Simulation summary

According to PET-MAD-S 1.6 (machine-learned potential), ordered BeZnTe$_{0.5}$Se$_{1.5}$ [Pm, No. 6] ((100) in-plane biaxial strain of -2%) has an E$_{strain}$ of 7.704 meV/atom and a mean biaxial stress (tension positive) of -3.002 GPa.
At the DFT-HSE06 level, high-pressure clinoenstatite (MgSiO$_3$) ((001) in-plane biaxial strain of -1.5%) shows a theoretical direct gap E$_g$,dir of 6.849 eV, an E$_{strain}$ of 3.188 meV/atom and a mean biaxial stress (tension positive) of -3.481 GPa. Experimentally, unstrained MgSiO3 (enstatite, Pbca) has a band gap of 8.8 eV (300 K, normal-incidence specular reflectance).
At the MS0 level, HfTiN$_2$S [I4mm, No. 107] ((001) in-plane biaxial strain of +1%) shows a volume per atom of 18 Å³ per atom.
At the DFT-r2SCAN level, InCu [P63/mmc] (at 10 GPa) shows a ΔV/V$_0$ of -9.029 %.
At the SevenNet-0 (machine-learned potential) level, ordered In$_{0.5}$AlGa$_{0.5}$O$_3$ [Cm, No. 8] shows an aggregate shear-wave velocity V$_S$ of 3.399 km s⁻¹ and a Debye temperature from elastic constants of 507.8 K.
According to DFT-r2SCAN, AlB2-type MnB$_2$ [P6/mmm, No. 191] (applied [0001]–[11$\bar{2}$0] shear of +3.38%) (remark: doubtful: the result may have an error that comes from the set-up or the analysis) has a highest spin magnetic moment among all atomic sites of 2.978 μ_B. Measurements on unstrained MnB2 (P6/mmm) find an ordered moment of 2.6 μB (for Mn, 77 K).
At the PET-OMAD-S (machine-learned potential) level, Mg$_2$V$_2$O$_7$ [C2/m, No. 12] shows a softest optical mode frequency at q = 0 (negative if unstable) of 103.4 1/cm.
At the r²SCAN+rVV10 level, Mn$_2$Ga$_2$S$_5$ [P$\bar{3}$m1, No. 164] (remark: not the ground state) shows a highest spin magnetic moment among all atomic sites of 4.474 μ_B.
At the HSE06+D3(BJ) level, Sb4S3SeTe2 [R3m] shows a theoretical band gap of 0.4 eV.
At the rSCAN level, Pb4Se3S5 [Cm] shows a mean density of states in a window of roughly ±0.4 eV centred on E$_F$ of 0.413 states/eV per atom.
At the DFT-PBEsol level, Al4P3As [P3m1] shows an aggregate shear-wave velocity V$_S$ of 3.952 km s⁻¹ and a Debye temperature from elastic constants of 474.8 K.
According to DFT-PBEsol, CaMg$_5$Bi$_4$ [P$\bar{3}$m1, No. 164] has an elastic stiffness constant C$_{44}$ of 17.20 GPa, a ν$_H$ of 0.299, a longitudinal wave speed c$_L$ in a polycrystal of 3.303 km s⁻¹, an aggregate shear-wave velocity V$_S$ of 1.770 km s⁻¹ and a Debye temperature from elastic constants of 192.7 K.